{"formula": "amorphous In-Ga-Zn-O (In:Ga:Zn = 1:2:1)", "case": "O atom (bonded to 2 Ga and 1 Zn; 2.77 Å from the defect) at an O vacancy (charge 0; the missing O was bonded to 1 In, 2 Ga and 1 Zn; nearest metals Ga at 1.6 Å, In at 1.6 Å, Zn at 1.9 Å, Ga at 3.2 Å and Ga at 3.2 Å)", "xc": "r2SCAN", "remark": "such values missed their lab check; a learned potential made the glass; includes a lasting rearrangement of the glass", "oxygen-17 quadrupolar coupling C_Q [MHz]": 5.03, "asymmetry parameter η of the electric field gradient tensor": 0.32}
{"formula": "a-InGaZnO4 (low density, 5.53 g/cc)", "case": "O atom (bonded to 1 In, 1 Ga and 1 Zn; to 1 In, 1 Ga and 2 Zn without the defect; 2.89 Å from the defect) at interstitial H (charge +1; as a hydroxyl; nearest metals Ga at 2.5 Å, In at 2.7 Å, In at 2.7 Å, In at 2.8 Å and Zn at 3.1 Å)", "xc": "r2SCAN", "remark": "such values missed their lab check; a learned potential made the glass", "oxygen-17 quadrupolar coupling C_Q [MHz]": 3.82, "asymmetry parameter η of the electric field gradient tensor": 0.12}
{"formula": "amorphous indium gallium oxide with an atomic In:Ga ratio of 1:1", "case": "O atom (bonded to 2 In and 1 Ga; 3.17 Å from the defect) at interstitial H (charge -1; as H on metal; nearest metals In at 1.7 Å, In at 2.0 Å, Ga at 3.2 Å, Ga at 3.5 Å and In at 3.5 Å)", "xc": "LAK on r²SCAN geometries", "remark": "such values missed their lab check; a learned potential made the glass; usually not the lowest form at this charge; includes a lasting rearrangement of the glass", "oxygen-17 quadrupolar coupling C_Q [MHz]": 4.72}
{"formula": "amorphous indium gallium oxide with an atomic In:Ga ratio of 3:1", "case": "O atom (bonded to 3 Ga; 2.94 Å from the defect) at an O vacancy holding one H (charge +1; as H on metal; the missing O was bonded to 1 In and 2 Ga; nearest metals Ga at 2.1 Å, In at 2.3 Å, Ga at 2.7 Å, Ga at 3.3 Å and In at 3.5 Å)", "xc": "HSE06 on r²SCAN geometries", "remark": "such values missed their lab check; a learned potential made the glass", "oxygen-17 quadrupolar coupling C_Q [MHz]": 4.60}
{"formula": "amorphous In-Ga-Zn-O (In:Ga:Zn = 5:1:6)", "case": "O atom (bonded to 3 In and 1 Zn; 2.66 Å from the defect) at an O vacancy (charge +2; the missing O was bonded to 1 In and 3 Zn; nearest metals Zn at 2.0 Å, In at 2.3 Å, Zn at 2.4 Å, Zn at 2.5 Å and In at 3.6 Å)", "xc": "HSE06 on r²SCAN geometries", "remark": "such values missed their lab check; a learned potential made the glass", "oxygen-17 quadrupolar coupling C_Q [MHz]": 1.87}
{"formula": "a-In2O3", "case": "O atom (bonded to 4 In; 2.58 Å from the defect) at an O vacancy holding two H (charge +2; as one H on metal and a hydroxyl; the missing O was bonded to 4 In; nearest metals In at 2.0 Å, In at 2.3 Å, In at 2.4 Å, In at 3.0 Å and In at 3.7 Å)", "xc": "r2SCAN", "remark": "such values missed their lab check; a learned potential made the glass", "oxygen-17 quadrupolar coupling C_Q [MHz]": -2.19, "asymmetry parameter η of the electric field gradient tensor": 0.52}
{"formula": "amorphous In-Ga-Zn oxide (In:Ga:Zn = 4:1:1)", "case": "O atom (bonded to 3 In and 1 Zn at 2.06 to 2.48 Å), defect-free, quenched sample 4", "xc": "r2SCAN", "remark": "such values missed their lab check; a learned potential made the glass", "oxygen-17 quadrupolar coupling C_Q [MHz]": 4.12, "asymmetry parameter η of the electric field gradient tensor": 0.38}
{"formula": "amorphous In-Ga-Zn-O (In:Ga:Zn = 1:4:1)", "case": "O atom (bonded to 2 Ga and 1 Zn at 1.86 to 1.96 Å), pristine, quenched model 1", "xc": "HSE06 on r²SCAN geometries", "remark": "such values missed their lab check; a learned potential made the glass", "oxygen-17 quadrupolar coupling C_Q [MHz]": 6.36}
{"formula": "a-Ga2O3", "case": "O atom (bonded to 3 Ga at 1.91 to 2.01 Å), pristine, quenched model 3", "xc": "HSE06 on r²SCAN geometries", "remark": "such values missed their lab check; a learned potential made the glass", "oxygen-17 quadrupolar coupling C_Q [MHz]": 5.22}
{"formula": "amorphous In-Ga-Zn-O (In:Ga:Zn = 3:1:2)", "case": "O atom (bonded to 2 In and 1 Ga; to 3 In without the defect; 2.73 Å from the defect) at an O vacancy holding one H (charge -1; as H on metal; the missing O was bonded to 3 In; nearest metals In at 1.5 Å, In at 2.2 Å, Ga at 2.5 Å, In at 2.7 Å and In at 3.5 Å)", "xc": "r2SCAN", "remark": "such values missed their lab check; a learned potential made the glass; it may ionize in a larger cell; metals trap two of the electrons, and in HSE06 such forms are almost never as stable as charge +1; includes a lasting rearrangement of the glass", "oxygen-17 quadrupolar coupling C_Q [MHz]": 4.27, "asymmetry parameter η of the electric field gradient tensor": 0.69}
{"formula": "amorphous In-Ga-Zn oxide (In:Ga:Zn = 10:1:1)", "case": "O atom (bonded to 3 In and 1 Zn; to 2 In and 1 Zn without the defect; 3.29 Å from the defect) at an O vacancy holding one H (charge +1; as H on metal; the missing O was bonded to 3 In and 1 Zn; nearest metals In at 2.1 Å, In at 2.2 Å, Zn at 2.4 Å, In at 2.8 Å and In at 3.4 Å)", "xc": "HSE06 on r²SCAN geometries", "remark": "such values missed their lab check; a learned potential made the glass", "oxygen-17 quadrupolar coupling C_Q [MHz]": 3.33}
{"formula": "amorphous In-Ga-Zn oxide (In:Ga:Zn = 1:3:2)", "case": "O atom (bonded to 2 Ga and 1 Zn; 2.67 Å from the defect) at an O vacancy holding one H (charge -1; as H on metal; the missing O was bonded to 1 In and 2 Ga; nearest metals Ga at 1.8 Å, Ga at 2.0 Å, Ga at 2.8 Å, In at 3.0 Å and Zn at 3.3 Å)", "xc": "r2SCAN", "remark": "such values missed their lab check; a learned potential made the glass; metals trap two of the electrons, and in HSE06 such forms are almost never as stable as charge +1; includes a lasting rearrangement of the glass", "oxygen-17 quadrupolar coupling C_Q [MHz]": 5.78, "asymmetry parameter η of the electric field gradient tensor": 0.30}
{"formula": "amorphous indium zinc oxide with an atomic In:Zn ratio of 1:3", "case": "O atom (bonded to 1 In and 3 Zn; 2.71 Å from the defect) at an O vacancy holding one H (charge -1; as H on metal; the missing O was bonded to 1 In and 3 Zn; nearest metals Zn at 1.5 Å, Zn at 1.8 Å, In at 2.0 Å, Zn at 2.5 Å and Zn at 3.1 Å)", "xc": "HSE06 on r²SCAN geometries", "remark": "such values missed their lab check; a learned potential made the glass; it may ionize in a larger cell; metals trap two of the electrons, and in HSE06 such forms are almost never as stable as charge +1", "oxygen-17 quadrupolar coupling C_Q [MHz]": 1.59}
{"formula": "amorphous In-Ga-Zn-O (In:Ga:Zn = 2:2:1)", "case": "O atom (bonded to 3 Ga; 3.15 Å from the defect) at interstitial H (charge -1; as a hydroxyl; nearest metals Ga at 2.4 Å, Zn at 2.6 Å, Zn at 2.6 Å, In at 2.8 Å and Ga at 2.9 Å)", "xc": "HSE06 on r²SCAN geometries", "remark": "such values missed their lab check; a learned potential made the glass; it may ionize in a larger cell; metals trap two of the electrons, and in HSE06 such forms are almost never as stable as charge +1", "oxygen-17 quadrupolar coupling C_Q [MHz]": 4.84}
{"formula": "amorphous In-Ga-Zn oxide (In:Ga:Zn = 2:1:3)", "case": "O atom (of a hydroxyl; neighbours In at 2.17 Å (which has 6 O), In at 2.28 Å (6 O), In at 2.46 Å (4 O); H at 1.051 Å; 1.05 Å from the defect) at interstitial H (charge -1; as a hydroxyl; nearest metals Zn at 2.4 Å, Zn at 2.5 Å, In at 2.6 Å, In at 2.6 Å and In at 2.7 Å)", "xc": "HSE06 on r²SCAN geometries", "remark": "such values missed their lab check; a learned potential made the glass; metals trap two of the electrons, and in HSE06 such forms are almost never as stable as charge +1; includes a lasting rearrangement of the glass; the sign means little, as η is near 1", "oxygen-17 quadrupolar coupling C_Q [MHz]": 2.42, "asymmetry parameter η of the electric field gradient tensor": 0.73}
{"formula": "amorphous In-Ga-Zn-O (In:Ga:Zn = 4:2:3)", "case": "O atom (bonded to 2 In and 1 Ga; 2.80 Å from the defect) at an O vacancy holding one H (charge +1; as H on metal; the missing O was bonded to 1 In, 1 Ga and 1 Zn; nearest metals Ga at 1.8 Å, In at 2.1 Å, Zn at 2.4 Å, In at 3.2 Å and Zn at 3.3 Å)", "xc": "HSE06 on r²SCAN geometries", "remark": "such values missed their lab check; a learned potential made the glass", "oxygen-17 quadrupolar coupling C_Q [MHz]": 4.84}